At the r²SCAN+U level, spiroffite (Mn₂O₈Te₃) shows a specific isochoric heat capacity cv at T = 298 K of 0.413 kJ/(kg K).
According to r2SCAN, Rb2MgH4 in Pnma has a specific isochoric heat capacity cv at T = 298 K of 0.591 kJ/(kg K).
At the r²SCAN+U level, Sr6Mn5O15 in R32 shows a specific isochoric heat capacity cv at T = 298 K of 0.493 kJ/(kg K).
At the r2SCAN level, Ca₂Al(SO₄)₂ClF₂·4H₂O in I4/m shows a specific isochoric heat capacity cv at T = 298 K of 0.911 kJ/(kg K).
At the r2SCAN level, scheelite-type yttrium arsenate shows a specific isochoric heat capacity cv at T = 298 K of 0.474 kJ/(kg K).
At the r2SCAN level, Ti2Ni2GaSb in I-42d shows a specific isochoric heat capacity cv at T = 298 K of 0.339 kJ/(kg K).
At the r2SCAN level, BiO₄Y in P2₁/c shows a specific isochoric heat capacity cv at T = 298 K of 0.329 kJ/(kg K).
At the r²SCAN+rVV10 level, ferroelectric tin thiohypodiphosphate shows a specific isochoric heat capacity cv at T = 298 K of 0.440 kJ/(kg K).
According to r2SCAN, AgCdCuSe₄Si in I4̄ has a specific isochoric heat capacity cv at T = 298 K of 0.298 kJ/(kg K).
At the r2SCAN level, Ba₄F₂O₃ in C2/m shows a specific isochoric heat capacity cv at T = 298 K of 0.329 kJ/(kg K).
At the r2SCAN level, F₉PdPt₂ in C2 shows a specific isochoric heat capacity cv at T = 298 K of 0.376 kJ/(kg K).
At the r²SCAN+rVV10 level, KSmSe2 in R-3m shows a specific isochoric heat capacity cv at T = 298 K of 0.278 kJ/(kg K).
At the r2SCAN level, half-Heusler NiSbTb in F4̄3m shows a specific isochoric heat capacity cv at T = 298 K of 0.212 kJ/(kg K).
According to r2SCAN, RbNbO3 in P4mm has a specific isochoric heat capacity cv at T = 298 K of 0.441 kJ/(kg K).
According to r²SCAN+rVV10, Ba₅S₆Sr in C2/m has a specific isochoric heat capacity cv at T = 298 K of 0.297 kJ/(kg K).
According to r2SCAN, AgCuGaF6 in C2/c has a specific isochoric heat capacity cv at T = 298 K of 0.541 kJ/(kg K).
According to r²SCAN+U, O₃SiV in C2/c has a specific isochoric heat capacity cv at T = 298 K of 0.644 kJ/(kg K).
At the r²SCAN+U level, CoF₆Pd in R3̄ shows a specific isochoric heat capacity cv at T = 298 K of 0.584 kJ/(kg K).
According to r²SCAN+U, FeGe(BO3)2 in P-1 has a specific isochoric heat capacity cv at T = 298 K of 0.612 kJ/(kg K).
According to r2SCAN, Ca₄MgN₆Si₂ in Fddd has a specific isochoric heat capacity cv at T = 298 K of 0.723 kJ/(kg K).
According to r2SCAN, Np(P2S6)2 in I41/a has a specific isochoric heat capacity cv at T = 298 K of 0.477 kJ/(kg K).
At the r²SCAN+U level, Sr6InCr(BO3)6 in R-3 shows a specific isochoric heat capacity cv at T = 298 K of 0.514 kJ/(kg K).
At the r2SCAN level, wülfingite (zinc hydroxide) shows a specific isochoric heat capacity cv at T = 298 K of 0.687 kJ/(kg K).
According to r2SCAN, MgScO(BO3) in Pnma has a specific isochoric heat capacity cv at T = 298 K of 0.794 kJ/(kg K).
At the r2SCAN level, Mg₂O₄Pd in Imma shows a specific isochoric heat capacity cv at T = 298 K of 0.573 kJ/(kg K).
At the r2SCAN level, KCuSe in P63/mmc shows a specific isochoric heat capacity cv at T = 298 K of 0.398 kJ/(kg K).
At the r2SCAN level, BiGaNi₂Ti₂ in I4̄2d shows a specific isochoric heat capacity cv at T = 298 K of 0.281 kJ/(kg K).
At the r²SCAN+rVV10 level, Ag₂CdS₂Se₂Sn in C2 shows a specific isochoric heat capacity cv at T = 298 K of 0.282 kJ/(kg K).
According to r²SCAN+U, HfMg₂MnO₆ in R3 has a specific isochoric heat capacity cv at T = 298 K of 0.487 kJ/(kg K).
At the r²SCAN+U level, Mn₅O₈ in C2/m shows a specific isochoric heat capacity cv at T = 298 K of 0.585 kJ/(kg K).
At the r²SCAN+rVV10 level, Pr2Br5 in P21/m shows a specific isochoric heat capacity cv at T = 298 K of 0.249 kJ/(kg K).
According to r2SCAN, half-Heusler PdSbSc has a specific isochoric heat capacity cv at T = 298 K of 0.260 kJ/(kg K).